Computed values

We ran PBEsol ΔSCF on r²SCAN+rVV10 geometries on a C atom (in C4H10AlO; bonded to H, O and 2 C) of the adsorbed product of the step O-H* + AlMe2(OiPr) → O-AlMe(OiPr)* + CH4 on α-cristobalite SiO2(101) surface with 4.9 single silanol groups per nm² (adsorbate coverage of 0.61 per nm²) (remark: not checked against measurements; the product may have lower forms) and found that its ΔBE(C 1s) vs. C bonded to H, O and 2 C in AlMe2(OiPr)(g) is -0.20 eV.